Calculated properties

Formula; Space group; Method; Calculated band gap [eV]
Ni7PtCuRu3; Pmmm, no. 47; DFT-HSE06; 0.00